First-principles data

According to DFT (PBE), C49 TiSi2 has a density of electronic states g(E) within roughly 0.2 eV on either side of the Fermi level of 0.265 states/eV per atom. According to DFT (PBEsol), the (11-20) surface plane of NbMoB4 [P6/mmm] (6.2 Å film) has a density of electronic states g(E) within roughly 0.2 eV on either side of the Fermi level of 0.261 states/eV per atom. According to RPBE+D3, the (11-20) surface plane of trigonal BaSi2 [P-3m1] (6.1 Å film) (remark: doubtful: it includes the strain energy of another functional's geometry) has an E_surf of 0.56 J/m2. According to MACE-MPA-0 (machine-learned potential), ZnGeO3 [C2/m] has an enthalpy of formation of -1.67 eV/atom.